{"formula": "tetragonal ordered AlAs0.5Sb0.5", "sg": "No. 122", "case": "-1.2% biaxial strain parallel to (001)", "xc": "DFT (PBEsol)", "volume [Å³ per atom]": 25.6}
{"formula": "MgAuPtAl", "sg": "F-43m", "xc": "HSE06 hybrid DFT", "computed band gap [eV]": 0.00}
{"formula": "tetragonal Ga5ScZn", "sg": "No. 123", "case": "using the YZnGa5 cell parameters", "xc": "r²SCAN+SOC", "density of states within about 0.2 eV of the Fermi level [states/eV per atom]": 0.333}
{"formula": "tetragonal Bi2Se2Te", "sg": "No. 139", "xc": "SevenNet-0 (machine-learned potential)", "remark": "doubtful: it relaxed to a cell whose proportions differ from the given one's by over 8%", "formation energy [eV per atom]": -0.13, "measured": "Bi2Se2Te (R-3m): formation enthalpy = -128 kJ/mol"}